1. K4WO5 (space group I4): DFT (PBEsol) (remark: without LO-TO splitting) top zone-centre optical mode 818 cm⁻¹
2. trigonal MgZrN2 (space group P3m1): HSE06 hybrid DFT (remark: without LO-TO splitting) top zone-centre optical mode 683 cm⁻¹
3. tetragonal AgCo3Al4 (space group P4/mmm): PET-OMat-S (machine-learned potential) (remark: without LO-TO splitting) top zone-centre optical mode 377 cm⁻¹
4. monoclinic Hg6S2Se3Te (space group Pm): PET-MAD-S 1.6 (machine-learned potential) (remark: without LO-TO splitting) top zone-centre optical mode 241 cm⁻¹
5. cubic Ba2RuBiO6 (space group Fm-3m): MACE-MPA-0 (machine-learned potential) (remark: not the ground state; without LO-TO splitting) top zone-centre optical mode 631 cm⁻¹
6. trigonal Pb3SSe2 (space group P-3m1): PET-MAD-S 1.6 (machine-learned potential) (remark: without LO-TO splitting) top zone-centre optical mode 196 cm⁻¹
7. orthorhombic NiCu8In5 (space group Amm2): MACE-MPA-0 (machine-learned potential) (remark: without LO-TO splitting) top zone-centre optical mode 189 cm⁻¹
8. monoclinic C2H3AuClN (space group P21/m): r²SCAN+D3(BJ) (remark: without LO-TO splitting) top zone-centre optical mode 3117 cm⁻¹
9. trigonal NaInTiF6 (space group P312): PET-OMat-S (machine-learned potential) (remark: without LO-TO splitting) top zone-centre optical mode 558 cm⁻¹
10. rhombohedral Mg2YPO6 (space group R3): SevenNet-l3i5 (machine-learned potential) (remark: without LO-TO splitting) top zone-centre optical mode 744 cm⁻¹
11. monoclinic C13H9BrN2O2Te (space group P21/c): rVV10 (remark: without LO-TO splitting) top zone-centre optical mode 3137 cm⁻¹
12. Zr4GaSiC2 (space group P-6m2): PET-OMat-S (machine-learned potential) (remark: without LO-TO splitting) top zone-centre optical mode 554 cm⁻¹
13. AlB2-type chromium diboride (space group P6/mmm), +3% biaxial strain in the (0001) plane: DFT-LDA (remark: without LO-TO splitting) top zone-centre optical mode 842 cm⁻¹
14. trigonal Cu2HfP2 (space group P-3m1), -1% biaxial strain in the (0001) plane: r2SCAN meta-GGA (remark: without LO-TO splitting) top zone-centre optical mode 363 cm⁻¹
15. Ti3Co3Ge2Si (space group P-62m): PET-OMat-S (machine-learned potential) (remark: without LO-TO splitting) top zone-centre optical mode 400 cm⁻¹
16. monoclinic C7H10O5 (space group P21), at 1.5 GPa: rVV10 (remark: without LO-TO splitting) top zone-centre optical mode 3149 cm⁻¹